DFT results

CH₃ adsorbate on the (0001) surface of α-quartz SiO₂ with a geminal silanol coverage of 9.7 per nm², coverage 0.70 per nm², intact | HSE06-D3//r²SCAN+rVV10 (remark: the same calculation in r2SCAN+rVV10 missed its lab check) | adsorption energy (negative if bound): -0.18 eV
HBr adsorbed on Si(100)-(2×1), with one Cl on each dimer atom, coverage 0.85 per nm², intact | ωB97M-V//r²SCAN+rVV10 (remark: not checked against measurements) | adsorption energy (negative if bound): -0.17 eV